Simulation summary

WSTe (space group R3m), +0.5% biaxial strain parallel to (0001) by PBE+D3(BJ) => unit-cell edge length a 3.343 Å, cell parameter along the c axis 19.26 Å, mass density 9.181 g/cm3, average nearest-neighbour interatomic distance 2.526 Å, shortest center-to-vertex distance in the S coordination polyhedron 2.430 Å, distance from sulfur to the furthest atom in its first coordination sphere 2.430 Å
Pd (space group Fm-3m) by PBEsol => near-Fermi-level density of states (DOS, window half-width ≈ 0.2 eV) 2.126 states/eV per atom, average Fermi velocity 2.943 10⁵ m/s, G_VRH 53.22 GPa, VRH-averaged elastic modulus E 146.9 GPa, elastic stiffness coefficient c11 245.5 GPa, elastic stiffness coefficient c12 183.7 GPa [measured: shear modulus = 43 GPa (polycrystal, 298 K, coarse-grained, ultrasonic), Young's modulus = 124 GPa (298 K), C11 = 226.51 GPa (single crystal, 220 K), C12 = 176.1 GPa (fcc)]